First-principles data

* LaSmRh4Si4 (space group Cmmm): MACE-MPA-0 (machine-learned potential) modulus of rigidity (Hill average) 65.22 GPa, VRH-averaged elastic modulus E 166.4 GPa, highest phonon frequency at q = 0 for the cell used in the calculation 351.9 1/cm, νH 0.276, polycrystalline P-wave velocity 5.206 km/s, polycrystalline transverse sound velocity 2.898 km/s
* In3P2As (space group Pmm2): PET-OMat-S (machine-learned potential) modulus of rigidity (Hill average) 29.39 GPa, VRH-averaged elastic modulus E 74.64 GPa, νH 0.270, Vickers hardness (empirical model) 4.437 GPa, polycrystalline P-wave velocity 4.386 km/s, polycrystalline transverse sound velocity 2.462 km/s
* SrZn2F6 (space group P-31m): PET-MAD-S 1.6 (machine-learned potential) modulus of rigidity (Hill average) 27.01 GPa, VRH-averaged elastic modulus E 72.26 GPa, C11 115.3 GPa, C12 64.31 GPa, C13 58.17 GPa, C33 86.17 GPa
* Ni6AuAg3InSn (space group P3m1): PET-OMat-S (machine-learned potential) modulus of rigidity (Hill average) 36.19 GPa, VRH-averaged elastic modulus E 97.92 GPa, C11 160.7 GPa, C12 83.54 GPa, C13 80.94 GPa, C33 189.2 GPa